First-principles data

Sc4COCl4, neutral vacancy on the chlorine sublattice (site 1 of 2) in a sheet, 20-atom simulation cell by PW91 => density of states N(E) averaged over approximately E_F ± 0.4 eV 0.368 states/eV per atom